formula & space group & theory & result \\
\hline
La8CoRhPd2 & P2/m, monoclinic & r2SCAN & magnetization M 0.00 μ_B/atom \\
LaNiRhSnSb & P4/nmm, tetragonal & r2SCAN & Vzz(Sb) -17.9 ×10²¹ V/m²; antimony electric field gradient (EFG) asymmetry parameter 0.00; Sb quadrupolar coupling constant CQ (absolute value) 235 MHz; max. NQR freq. (Sb) 70.5 MHz \\